Simulation summary

* tantalum disilicide (TaSi$_2$), film, in (0001) orientation,, about 9 Å thick, with As for the outermost Si: PBE (remark: doubtful) near-Fermi-level density of states (DOS, window half-width ≈ 0.2 eV) 0.293 states/eV per atom
* tungsten phosphide (WP) (space group I4$_1$md), neutral tungsten vacancy (V$_\text{W}$), 36-atom cell: PBEsol near-Fermi-level density of states (DOS, window half-width ≈ 0.4 eV) 0.428 states/eV per atom